## gas-phase oxidative addition Ru(cymene) + HCl → RuH(cymene)Cl, cymene: p-cymene
ωB97X-D3(BJ) results
Hirshfeld charge on Ru in the product: 0.31 e

## aqueous conversion of [In(NH2OH)3(H2O)3]³⁺ (octahedral, singlet, ligand bound by 3 O on N, protonated at amine N ×3) to [In(NH2OH)3(H2O)4]³⁺ (pentagonal bipyramidal, singlet, ligand bound by 3 O on N, protonated at amine N ×3), balanced by liquid water; ligand, in any protonation state: hydroxylamine
r²SCAN-D4/SMD//B3LYP-D4 with no outer waters results
remark: not checked against measurements
standard ΔG at 25 °C: 12.6 kJ/mol

## product complex of the gas-phase protolysis Cu(acac)2 + HCl → Cu(acac)Cl + Hacac, doublet; Hacac: acetylacetone (enol), acac: acetylacetonate
ωB97M-V//ωB97X-D3(BJ) results
remark: not checked against measurements
ΔH(298 K) relative to separated reactants: -36.3 kJ/mol

## the gas-phase dissociative ionization e⁻ + Co(allyl) → Co⁺ + allyl + 2 e⁻
ωB97M-V//ωB97X-D3(BJ) results
remark: not checked against measurements
thermochemical threshold E_th(0 K): 9.21 eV